DFT results

[GGA-PBEsol] polar o-HfO2 with 12.5% of the cations replaced by Al and 3.12% of the O sites left vacant as compensation, -2% biaxially strained (001) film, disorder represented by a single Hf28Al4O62 SQS, concerted polarization flip, polar and spacer layers exchanging roles (remark: not checked against measurements; a more distorted form of the stress-free polar phase is lower): ferroelectric switching barrier = 17.0 meV per formula unit, E_reversed − E_initial (dopants fixed in place) = -27.0 meV per formula unit, spontaneous polarization Ps (half the switched charge along c) = 37.1 μC cm⁻²
[GGA-PBEsol] polar o-ZrO2 with 6.25% of the cations replaced by La and 1.56% of the O sites left vacant as compensation, (001)-oriented film at -1% epitaxial strain, biaxial, one Zr30La2O63 special quasirandom structure, uniform switching through the Pbcm phase, oxygen ions passing through the cation planes (remark: not checked against measurements): ferroelectric switching barrier = 124.9 meV per formula unit, E_reversed − E_initial (dopants fixed in place) = 4.2 meV per formula unit, spontaneous polarization Ps (half the switched charge along c) = 65.2 μC cm⁻²
[HSE06 on r2SCAN+rVV10 geometries] wurtzite ZnO alloyed with Li and B at 4.17% and 4.17% of the cation sites, respectively, fully relaxed, one Zn44Li2B2O48 SQS, uniform switching through the layered hexagonal (P6_3/mmc) structure (remark: not checked against measurements): ferroelectric switching barrier = 136.1 meV per formula unit
[GGA-PBEsol] wurtzite GaN alloyed with Be and Hf at 12.5% and 12.5% of the cation sites, respectively, unstressed, one Ga36Be6Hf6N48 SQS, +P to −P along the lowest unconstrained path located, 48 f.u. switched (remark: not checked against measurements): ferroelectric switching barrier = 85.0 meV per formula unit
[LDA] ZrO2:(Ge,Ti) in the polar Pca2₁ phase, on 3.12% and 3.12% of cation sites respectively, zero pressure, single Zr30GeTiO64 SQS realization, uniform (no nucleation or domain walls) switching through the tetragonal phase (remark: not checked against measurements): ferroelectric switching barrier = 28.2 meV per formula unit, E_reversed − E_initial (dopants fixed in place) = 3.3 meV per formula unit, spontaneous polarization Ps (half the switched charge along c) = 52.4 μC cm⁻²
[HSE06 on r2SCAN+rVV10 geometries] polar orthorhombic (Pca21) HfO2 with Sn on 6.25% of the cation sites, 0% biaxially strained (111) film, disorder represented by a single Hf30Sn2O64 SQS, concerted polarization flip, polar and spacer layers exchanging roles (remark: not checked against measurements; may be too low, as this method's own top may lie elsewhere): ferroelectric switching barrier = 37.0 meV per formula unit
[r2SCAN+rVV10] polar o-ZrO2 with 12.5% of the cations replaced by Sc and 3.12% of the O sites left vacant as compensation, (111) film biaxially strained by 0%, one Zr28Sc4O62 SQS, P reversal in 32 f.u., lowest path found, path unconstrained (remark: not checked against measurements; the polar phase is strongly distorted): ferroelectric switching barrier = 8.8 meV per formula unit
[LDA] ZrO2:(Y,W) in the polar Pca2₁ phase, on 12.5% and 6.25% of cation sites respectively, stress-free, one SQS (Zr26Y4W2O64), homogeneous switching, polar layers become spacers and spacers become polar (remark: not checked against measurements): ferroelectric switching barrier = 21.3 meV per formula unit, E_reversed − E_initial (dopants fixed in place) = 3.2 meV per formula unit, spontaneous polarization Ps (half the switched charge along c) = 53.1 μC cm⁻²
[HSE06 on r2SCAN+rVV10 geometries] wurtzite AlN:Y with 16.7% cation substitution and Y columns running along the c axis, no applied stress, Al40Y8N48 supercell, polarization reversed uniformly by way of the layered hexagonal phase (remark: not checked against measurements): ferroelectric switching barrier = 293.8 meV per formula unit
[GGA-PBEsol] polar o-HfO2 with 6.25% of the cations replaced by Sr and 3.12% of the O sites left vacant as compensation, (001) film biaxially strained by 0%, one Hf30Sr2O62 SQS, P reversal in 32 f.u., lowest path found, path unconstrained (remark: not checked against measurements): ferroelectric switching barrier = 26.8 meV per formula unit
[r²SCAN] wurtzite AlN alloyed with Be and Ge at 4.17% and 4.17% of the cation sites, respectively, unstressed, one Al44Be2Ge2N48 SQS, +P to −P along the lowest unconstrained path located, 48 f.u. switched (remark: not checked against measurements): ferroelectric switching barrier = 89.0 meV per formula unit
[r²SCAN] polar orthorhombic (Pca21) HfO2 with N on 3.12% of the anion sites and compensating vacancies on 1.56% of the O sites, (001) film at 0% biaxial strain, Hf32O61N2 cell, uniform polarization reversal through the tetragonal structure (remark: not checked against measurements): ferroelectric switching barrier = 75.6 meV per formula unit, E_reversed − E_initial (dopants fixed in place) = 13.9 meV per formula unit, spontaneous polarization Ps (half the switched charge along c) = 48.5 μC cm⁻²